Computed values

At the r2SCAN+rVV10 level, (cyclopentadienyl)trimethoxohafnium adsorbed on a full inhibitor layer of acetic acid (bound by AcOH + OH* → C2H3O2* + H2O; 6.7 per nm²), less one molecule per cell, on a-HfO₂ (6.7 OH/nm²) (in-plane cell area 1.19 nm²) (remark: not checked against measurements; includes a rearrangement of the surface; one patch of a glass that a learned potential made) shows a molecular adsorption energy, E(surface + molecule) − E(surface) − E(molecule) of -0.91 eV.

According to rev-vdW-DF2//r2SCAN+rVV10, tricarbonyl(cycloheptatriene)molybdenum adsorbed on a full inhibitor layer of aniline (bound by aniline → C6H6N* + ½ H2; 2.7 per nm²) on bare tungsten(110) (in-plane cell area 1.48 nm²) (remark: not checked against measurements) has a molecular adsorption energy, E(surface + molecule) − E(surface) − E(molecule) of -0.65 eV.